An O atom (bonded to 1 In, 1 Ga and 1 Zn; 3.29 Å from the defect) at an O vacancy holding one H (charge +1; as H on metal; the missing O was bonded to 1 In and 2 Ga; nearest metals Ga at 1.9 Å, Ga at 1.9 Å, In at 2.7 Å, Zn at 3.4 Å and In at 3.5 Å) in amorphous In-Ga-Zn-O (In:Ga:Zn = 1:3:2) was studied in r²SCAN (remark: such values missed their lab check; a learned potential made the glass), where its quadrupole coupling C_Q of ¹⁷O equals -3.00 MHz and its field-gradient asymmetry η equals 0.24.
A surface N atom (bonded to H and Al, and to Si of the adsorbate; level with the adsorbate-free surface's top heavy atom) beside the adsorbed product of the step N-H* + SiH2Cl2 → N-SiH2Cl* + HCl on AlN(10-10) with one NH2 adsorbed at each top-layer Al site and one H at each top-layer N site (areal coverage of 1.08 per square nanometer) was studied in HSE06 ΔSCF on r²SCAN+rVV10 geometries (remark: its lab check passed, but had no case like this; the product may have lower forms), where its core-level N 1s binding energy (from the vacuum level of the adsorbate-free surface, calibrated to one measured line) equals 400.96 eV and its core-level N 1s binding-energy shift (relative to the substrate's own line) equals 0.02 eV.